Calculated properties

r2SCAN gives the Sc-Mg-Au compound Sc2MgAu in P4/mmm an ε_2^inter(3 eV) of 7.4 and an ε_2^inter(5 eV) of 7.6. r2SCAN+rVV10 gives Fr2NaI (francium sodium iodide) in P4/mmm an ε_2^inter(3 eV) of 0.39 and an ε_2^inter(5 eV) of 1.2. r2SCAN gives SrCaAuGa in Amm2 an ε_2^inter(0.5 eV) of 46, an ε_2^inter(0.75 eV) of 35, an ε_2^inter(1 eV) of 24, an ε_2^inter(1.25 eV) of 21, an ε_2^inter(1.5 eV) of 14 and an ε_2^inter(2 eV) of 9.6. r2SCAN predicts that the Pd-Cu-Ga compound Pd5CuGa6 in Cmmm has an ε_2^inter(0.5 eV) of 77, an ε_2^inter(0.75 eV) of 44, an ε_2^inter(1 eV) of 29, an ε_2^inter(1.25 eV) of 23, an ε_2^inter(1.5 eV) of 14 and an ε_2^inter(2 eV) of 13.